First-principles data

PBEsol+U gives AlPrO3 (R-3c) (remark: doubtful: the run may have ended in a false, metastable or unconverged electronic or spin state) a N(E) within ~0.4 eV of EF of 0.520 states/eV per atom, a spin polarisation near the Fermi level of 100 % and a largest single-site spin moment (m_max) of 1.960 Bohr magnetons. r²SCAN+SOC gives Al3Ga2P5 (I-4m2) an E_f of -0.66 eV/atom. r²SCAN+D3(BJ) gives In2Ga2S3Se (P3m1) (at 3 GPa) a calculated Eg (direct) of 1.434 eV. PET-OMAD-S (machine-learned potential) predicts that GaTi2 (P63/mmc) has a c44 of 62.97 GPa, a ν_VRH of 0.297, a polycrystalline longitudinal sound velocity of 5.857 km s⁻¹, a polycrystalline transverse sound velocity of 3.148 km s⁻¹ and a Debye temperature from elastic constants of 419.3 K. PBEsol+D3(BJ) gives AgK2PO4 (I-42m) a calculated Eg (direct) of 2.554 eV. SCAN+rVV10 predicts that Hg5SSeTe3 (R3m) has an E_f of -0.13 eV/atom. DFT (LDA) predicts that Al3NiCoRu (P4mm) has an atomic volume of 11.9 Å³ per atom. DFT-PBEsol gives Hg3MgSeTe3 (R3m) (+1.6% biaxial strain in (0001), no Poisson relaxation) (remark: without LO-TO splitting) a highest Γ-point phonon frequency of 244 cm⁻¹. LDA (VWN) gives MoC (Cmcm) a calculated band gap of 0.00 eV. As measured, MoC (phase not stated) has a band gap of 0 eV (a metal, no gap). DFT-PBEsol gives Al2GaIn2Sb5 (R3m) (pressurized to 1 GPa) an atomic volume of 30.6 Å³ per atom. hybrid DFT (HSE06) gives cubic AlP a calculated Eg (direct) of 4.258 eV. Experiment gives AlP (F-43m) a smallest direct gap of 3.63 eV (zincblende, at zone centre, extrapolated to 0 K). DFT (r2SCAN) gives BAl4Sb5 (Cm) an E_f of -0.07 eV/atom. DFT-PBEsol predicts that Sr4Se3Te (I4/mmm) has a compression modulus of 42 GPa. PET-OMAD-S (machine-learned potential) gives Hg4SSe3 (P-43m) an atomic volume of 27.9 Å³ per atom. B3LYP gives In5NP4 (Imm2) a calculated Eg (direct) of 0.677 eV. r²SCAN+D3(BJ) gives 2H-TaS2 (P63/mmc) a cell parameter a of 3.320 Å, a c lattice constant of 12.10 Å, a mass per unit volume of 7.044 g cm⁻³, an average nearest-neighbor distance ⟨dNN⟩ of 2.466 Å, a shortest Ta–neighbor distance in the first coordination shell of 2.466 Å and a longest Ta bond length in the first coordination shell of 2.466 Å. In experiments on it, a = 3.315 Å (2H) and the density is 6.86 g/cm³ (hexagonal).